| Formula | Space group | Theory | Net moment [μB/atom] |
|---|---|---|---|
| AmClF | #129 | DFT-r2SCAN | 0.00 |